DFT results

PtCu3 (Pm-3m), +3% uniaxial strain along [110], other dimensions held
functional: r²SCAN
mean nearest-neighbour distance: 2.605 Å
d_min(Cu–first shell): 2.605 Å
longest Cu–neighbour distance in the first coordination sphere: 2.684 Å

Al8PAs5Sb2 (R3m), -0.5% biaxial strain in the (11-20) plane
functional: HSE
computed smallest valence-to-conduction band gap at the same k-point: 1.472 eV
E_strained − E_unstrained: 0.485 meV per atom
average in-plane stress (tensile positive): -0.774 GPa